Computed values

the transition state of the gas-phase protolysis TaF3I2 + HI → TaF2I3 + HF, singlet path | ωB97X-D3(BJ) | r(Ta–F) for the bond being broken 2.06 angstrom | Ta-F Mayer bond order (breaking bond) 0.59 | r(H–I) for the bond being broken 1.79 angstrom | H-I Mayer bond order (breaking bond) 0.63 | distance between the Ta and I atoms of the bond being made 2.94 angstrom | Mayer bond order of the developing tantalum–iodine bond 0.50